Simulation summary

formula; space group; functional; volume [Å³/atom]
Tl2PdRuCl6; Fm-3m; r2SCAN+rVV10; 23.6